First-principles data

Formula, System, Theory, Remark, Result
amorphous SiO2 surface with an OH density of 4.1 nm⁻², "reaction O-H* + SiHCl3 → O-SiHCl2* + HCl, in-plane cell area 1.45 nm², pressure of the gas 10 Pa", transition-state theory on ωB97M-V//r2SCAN+rVV10, r2SCAN+rVV10 missed its lab check on sticking probabilities; a lower path may exist; one patch of a glass that a learned potential made; the adsorbed and transition states count from slightly different forms of the surface; the reference surface relaxed to a lower form; the slab has a lower form, "log10 of the net turnover frequency in s⁻¹ at 150 °C, neglecting competing reactions -4.5"
OH-covered wurtzite CoO(0001) (5.7 bridging OH/nm²) as a model for the native oxide on Co, "H2 adsorbed on a full inhibitor layer of bis(dimethylamino)dimethylsilane (bound by SiMe2(NMe2)2 + H* → SiC4H12N* + C2H7N; 2.8 per nm²), in-plane cell area 1.40 nm², pressure of the gas 10 Pa", transition-state theory on rev-vdW-DF2//r2SCAN+rVV10, r2SCAN+rVV10 missed its lab check on layers' densities and losses; this method nearly closes the oxide's gap, "log10 θeq of the intact molecule at 250 °C, neglecting reactions -6.7"
"TiN (100), bare", "inhibitor layer of octylphosphonic acid (bound by OctPO3H2 → PC8H18O3* + ½ H2), grafting density 0.6 molecules/nm², 1.78 nm² simulation cell", r2SCAN+rVV10, its electronic state is in doubt, "projected vdW area of the molecules per unit surface area, overlaps counted once 0.34; largest opening diameter 8.6 Å; mean h_top of the molecules, measured from the surface 4.4 Å"
"O-precovered Mo(110) (θ = 0.5 ML, threefold hollows, 2×1 structure)", "MoCl5 adsorbed on a full inhibitor layer of (dimethylamino)trimethylsilane (bound by SiMe3(NMe2) → SiC3H9* + C2H6N*; 1.1 per nm²), less one molecule per cell,, in-plane cell area 1.82 nm², pressure of the gas 10 Pa", transition-state theory on r2SCAN+rVV10, not checked against measurements; with estimated vibrations, "log10 θeq of the intact molecule at 400 °C, neglecting reactions 0.0"
clean Ru(0001) surface, "reaction CoCp2 → C10H9Co* + H* (by C-H scission; CoCp2 = bis(cyclopentadienyl)cobalt) at a full inhibitor layer of (dimethylamino)trimethylsilane (bound by SiMe3(NMe2) → SiC5H14N* + ½ H2; 1.9 per nm²), in-plane cell area 1.57 nm², pressure of the gas 10 Pa", transition-state theory on rev-vdW-DF2//r2SCAN+rVV10, "not checked against measurements; an unconfirmed saddle; its electronic state is in doubt; the inhibitors move aside, over an unknown barrier; with estimated vibrations", Arrhenius Ea of the reaction from the adsorbed state at 250 °C 0.47 eV; log10(k/s⁻¹) from the adsorbed state at 250 °C 7.2; log10(k_rev/s⁻¹) at 250 °C 6.0; log10 of the probability of reaction per gas-surface collision at 250 °C -4.9
amorphous HfO2 surface with an OH density of 6.7 nm⁻², "reaction O-H* + Y(MeCp)3 → O-Y(MeCp)2* + MeCpH (Y(MeCp)3 = tris(methylcyclopentadienyl)yttrium) at a full inhibitor layer of butanethiol (bound by BuSH + OH* → C4H9S* + H2O; 3.3 per nm²), less one molecule per cell,, surface cell area 1.19 nm²", r2SCAN+rVV10, an unconfirmed saddle; one patch of a glass that a learned potential made, Bader charge on the reacting O atom in the transition state -1.27 e; Bader charge on the reacting H atom in the transition state 0.36 e; Bader charge on the reacting Y atom in the transition state 2.03 e; Bader charge on the reacting C atom in the transition state -0.22 e
clean Cu(111) surface, "reaction C4H11O3Si* + H2O → Si(nBu)(OH)3 + OH* at a full inhibitor layer of butyltrihydroxysilane (bound by Si(nBu)(OH)3 → SiC4H11O3* + ½ H2; 5.4 per nm²), in-plane cell area 1.48 nm², pressure of the gas 10 Pa", transition-state theory on r2SCAN+rVV10, this method missed its lab check on layers' densities and losses; a higher saddle may lie on the way; a lower path may exist, "log10 of the net turnover frequency in s⁻¹ at 150 °C, neglecting competing reactions -9.1; log10 of the net turnover frequency in s⁻¹ at 250 °C, neglecting competing reactions -5.5; log10 of the net turnover frequency in s⁻¹ at 350 °C, neglecting competing reactions -3.1; log10 of the net turnover frequency in s⁻¹ at 450 °C, neglecting competing reactions -1.8"
hydroxylated m-ZrO2(-111) slab carrying 4.5 bridging OH per nm², "reaction O-H* + MoO2(acac)2 → O-MoO2(acac)* + Hacac (MoO2(acac)2 = bis(acetylacetonato)dioxomolybdenum), in-plane cell area 1.33 nm², pressure of the gas 10 Pa", transition-state theory on ωB97M-V//r2SCAN+rVV10, r2SCAN+rVV10 missed its lab check on sticking probabilities; includes a rearrangement of the surface; with estimated vibrations, "log10 of the net turnover frequency in s⁻¹ at 150 °C, neglecting competing reactions 3.0; log10 of the net turnover frequency in s⁻¹ at 250 °C, neglecting competing reactions 4.1; log10 of the net turnover frequency in s⁻¹ at 350 °C, neglecting competing reactions 4.1; log10 of the net turnover frequency in s⁻¹ at 450 °C, neglecting competing reactions 3.9"
clean Pt(111) surface, "H2 adsorbed on a full inhibitor layer of trimethoxy(propyl)silane (bound by Si(nPr)(OMe)3 → SiC6H15O3* + ½ H2; 1.8 per nm²), surface cell area 1.67 nm²", rev-vdW-DF2//r2SCAN+rVV10, r2SCAN+rVV10 missed its lab check on layers' densities and losses, "energy of molecular adsorption, with negative values meaning bound -0.04 eV"
"hydroxylated wurtzite ZnO(0001), with 5.6 bridging OH per nm²", "reaction [C6H6N]* + HfCl4 → Cl* + [C6H6N]HfCl3 at a full inhibitor layer of aniline (bound by aniline + OH* → C6H6N* + H2O; 4.9 per nm²), less one molecule per cell,, 1.44 nm² cell", HSE06-D3(BJ)//r2SCAN+rVV10, not checked against measurements; the polar slab has an unscreened field, ΔEr for non-interacting reactants going to non-interacting products 0.47 eV
clean W(110) surface, "reaction WOCl4 → WOCl4* (between the inhibitors) at a full inhibitor layer of butanethiol (bound by BuSH → C4H9S* + ½ H2; 6.1 per nm²), less one molecule per cell,, in-plane cell area 1.48 nm², pressure of the gas 10 Pa", transition-state theory on r2SCAN+rVV10, "not checked against measurements; a lower path may exist; from a constrained structure, not a true saddle; its electronic state is in doubt; the inhibitors move aside, over an unknown barrier; the reference layer relaxed to a lower form; the top may be a constrained point on the way into the layer; with estimated vibrations", log10(k_rev/s⁻¹) at 400 °C 0.5; log10 of the probability of reaction per gas-surface collision at 400 °C 0.0
"Cl- and NH-capped β-Si3N4(0001) (6.0 and 6.0 sites/nm², respectively)", "reaction MoCl5 → MoCl4(Cl)* + Cl* (in which the surface's Si-Cl bond parts, with what it took from the surface in brackets), surface cell area 1.50 nm²", rev-vdW-DF2//r2SCAN+rVV10, not checked against measurements, "reaction energy before product desorption, relative to the separated reactants -0.31 eV"
clean Ta(110) surface, "reaction HfCl4 → HfCl3* + Cl* at a full inhibitor layer of aniline (bound by aniline → C6H6N* + ½ H2; 2.4 per nm²), in-plane cell area 1.23 nm², pressure of the gas 10 Pa", transition-state theory on r2SCAN+rVV10, "not checked against measurements; an unconfirmed saddle; the product can fall back, so it assumes a further step that takes 1 s; with estimated vibrations", "log10 of the net turnover frequency in s⁻¹ at 150 °C, neglecting competing reactions -2.4; log10 of the net turnover frequency in s⁻¹ at 250 °C, neglecting competing reactions -4.5; log10 of the net turnover frequency in s⁻¹ at 350 °C, neglecting competing reactions -5.8"
hydroxylated (0001) surface of hexagonal La2O3 with 10.0 OH groups per nm², "reaction O-H* + Ru(EtCp)2 → O-Ru(EtCp)* + EtCpH (Ru(EtCp)2 = bis(ethylcyclopentadienyl)ruthenium) at a full inhibitor layer of aniline (bound by aniline + OH* → C6H6N* + H2O; 3.3 per nm²), less one molecule per cell,, in-plane cell area 1.20 nm², pressure of the gas 10 Pa", transition-state theory on optB88-vdW//r2SCAN+rVV10, "not checked against measurements; other bonds change too; the slab has a lower form; the surface has many forms, and lower ones may exist; with estimated vibrations", log10(k_rev/s⁻¹) at 250 °C 10.3
amorphous MoO3 with 4.1 OH per nm² (a model of molybdenum's native oxide), "reaction O-H* + MoCl5 → O-MoCl4* + HCl at a full inhibitor layer of bis(dimethylamino)dimethylsilane (bound by SiMe2(NMe2)2 + H* → SiC4H12N* + C2H7N; 2.0 per nm²), 1.46 nm² cell, gas at 10 Pa", transition-state theory on r2SCAN+rVV10, "not checked against measurements; from a constrained structure, not a true saddle; its electronic state is in doubt; one patch of a glass that a learned potential made; with estimated vibrations", log10(k_rev/s⁻¹) at 400 °C 10.8; log10 of the probability of reaction per gas-surface collision at 400 °C -3.1
clean Co(0001) surface, "tetrakis(dimethylamido)hafnium adsorbed on a full inhibitor layer of trimethoxy(propyl)silane (bound by Si(nPr)(OMe)3 → SiC6H15O3* + ½ H2; 1.4 per nm²), surface cell area 1.47 nm²", r2SCAN+rVV10, -, closest-contact distance r_min from adsorbate H to inhibitor H 2.23 Å; precursor Hf height relative to the top of the undisturbed layer (highest heavy atom) 1.3 Å; net Bader charge of the adsorbed molecule -0.01 e
"clean CoSi2(111) whose top three atomic planes are Si, Co and Si, in that order", "reaction MoCl5 → MoCl4* + Cl*, surface cell area 1.10 nm²", RPBE//r2SCAN+rVV10, "r2SCAN+rVV10 missed its lab check on barriers; a lower, reacted state exists", Ea from the adsorbed state 0.06 eV
amorphous InGaZnO4 surface with an OH density of 6.9 nm⁻², "reaction O-H* + RuCp2 → O-Ru(C5H5)* + CpH (RuCp2 = bis(cyclopentadienyl)ruthenium), surface cell area 1.16 nm²", optB88-vdW//r2SCAN+rVV10, r2SCAN+rVV10 missed its lab check on barriers; one patch of a glass that a learned potential made; the slab has a lower form, Ea from the adsorbed state 1.78 eV; apparent activation energy relative to the separated reactants 0.71 eV
bare NiAl(110), "reaction HfCp(NMe2)3 → Hf(C5H5)(NMe2)2* + NMe2* (HfCp(NMe2)3 = (cyclopentadienyl)tris(dimethylamido)hafnium), 0.92 nm² cell", optB88-vdW//r2SCAN+rVV10, not checked against measurements, "reaction energy before product desorption, relative to the separated reactants -1.01 eV"
"Ge(100)-2×1:H, with a single H on every dimer atom", "RuO4 adsorbed, surface cell area 1.28 nm²", optB88-vdW//r2SCAN+rVV10, not checked against measurements; an electron probably moves on adsorption, "energy of molecular adsorption, with negative values meaning bound -0.65 eV"
adsorbate-free (010) face of NiSi (Miller indices referred to the Pnma cell with b shortest), "reaction Ru(dmbd)(CO)3 → Ru(dmbd)(CO)2* + CO* (Ru(dmbd)(CO)3 = tricarbonyl(2,3-dimethylbutadiene)ruthenium), surface cell area 1.13 nm²", rev-vdW-DF2//r2SCAN+rVV10, r2SCAN+rVV10 missed its lab check on barriers; the slab has a lower form, apparent activation energy relative to the separated reactants -1.37 eV
distorted bare cubic TaN(100) surface, "reaction HfCp(OMe)3 → C8H13HfO3* + H* (by C-H scission, on the surface's metal atoms; HfCp(OMe)3 = (cyclopentadienyl)trimethoxohafnium), surface cell area 1.54 nm²", rev-vdW-DF2//r2SCAN+rVV10, r2SCAN+rVV10 missed its lab check on barriers; a structure isn't fully relaxed; its electronic state is in doubt; the ideal slab's distortion is peculiar to this cell, Ea from the adsorbed state 1.29 eV; apparent activation energy relative to the separated reactants -2.63 eV